## a-InGaZnO₄ at a low density of 5.24 g/cm³, O atom (bonded to 3 In and 1 Zn at 1.91 to 2.41 Å), undefected host, quenched structure no. 3
HSE06 on r²SCAN geometries results
remark: such values missed their lab check; a learned potential made the glass
¹⁷O QCC (C_Q): 2.66 MHz

## one Na atom on free-standing monolayer h-BN with a 21.8° tilt boundary of pentagons and heptagons, with B-B bonds
r²SCAN+rVV10 results
remark: this method missed its lab check
E_bind at the most favourable binding site, free-atom reference, positive when bound: 0.37 eV
energy at the penetration transition state, referenced to the free atom: 5.51 eV
energy at the most stable site relative to bulk Na: 0.76 eV
E_f of the penetration transition state (μ_Na = bulk Na): 6.64 eV
energy of the lowest-energy site referenced to the adatom on the pristine sheet: -0.23 eV
energy change from an adatom on the pristine sheet to the transition state for crossing the sheet: 5.65 eV

## monoclinic hafnium dioxide (space group P2₁/c, No. 14), C–Mg defect pair (C_O–Mg_Hf), charge +2, on the O site with 3 Hf at 2.04 to 2.14 Å, atom: O with 1 C at 1.31 Å, 1 Mg at 2.23 Å and 2 Hf at 2.42 to 2.63 Å, 1.3 Å from the defect
PBEsol ΔSCF on r²SCAN geometries results
remark: such values missed their lab check
oxygen 1s core-electron binding energy minus its value at the same site in the defect-free lattice: 2.68 eV
O 1s core-level binding energy shift relative to the average over O sites in the perfect crystal: 2.44 eV

## bare W(110) versus amorphous Ta2O5 with 4.7 OH per nm², initial uptake of tetrakis(dimethylamido)hafnium with no inhibitor, precursor at 10 Pa
transition-state theory on optB88-vdW//r²SCAN+rVV10 (no better than guessing on published processes) results
remark: r2SCAN+rVV10 missed its lab check on sticking probabilities; first steps on ideal surfaces, not a film's selectivity; one patch of a glass that a learned potential made; the slab has a lower form; this approach missed its lab check on selectivity; uptake on Ta2O5 may be too high; uptake on W(110) may be too high
log10[uptake rate on W(110) / uptake rate on Ta₂O₅] at 150 °C: 0.0
log10[uptake rate on W(110) / uptake rate on Ta₂O₅] at 250 °C: 0.0
log10[uptake rate on W(110) / uptake rate on Ta₂O₅] at 350 °C: 0.0

## fcc-Ir(111)/CsCl-structured RhAl(110) heterointerface, from bottom to top, 15:8 cell coincidence, strain no more than 1.6%, close-packed rows aligned
GGA-PBEsol results
remark: the same calculation in r2SCAN missed its lab check; an idealized interface
work of adhesion between lower Ir and upper RhAl: 4.26 J m⁻²

## WHOCl3 adsorbed on W(110)
rev-vdW-DF2 results
remark: this method missed its lab check; some starts fell apart, so it may be short-lived
formation energy (reference phases: W(s), HCl(g), H₂O(g), H₂(g)): -5.30 eV

## scission of SiN(CH₃)₂* into N(CH₃)₂* and Si* on an Si-terminated NbSi₂(10-12) surface
r²SCAN+rVV10//rev-vdW-DF2 results
remark: not checked against measurements
energy change of the surface reaction, each species adsorbed on its own: -0.18 eV

## wet-chemical Si-H bond oxidation by aqueous PAA (peracetic acid) in a Si(SiH₃)(OH)₂-H cluster representing silicon, multistep oxidation in 1 M etchant with 3 extra explicit solvent waters
ωB97M-V/SMD//B3LYP-D4 results
remark: this method missed its lab check; in ωB97M-V/SMD it lies below a neighboring minimum, so is no barrier from that side
Gibbs free energy of the second transition state (H transfer) relative to the separated reactants at 25 °C: 49.6 kJ/mol